Simulation summary

AlHf (#63), 0.2 at.% Al-rich / RPBE + dilute-defect thermodynamics (remark: the same calculation in r2SCAN missed its lab check on diffusion in compounds) / effective Arrhenius activation energy at 300 °C for interstitial diffusion of Al along [010], defect formation included: 3.87 eV